Calculations on Sc4Co3B4 (P6/mmm) with r2SCAN yield a cell volume per atom of 13 Å3/atom.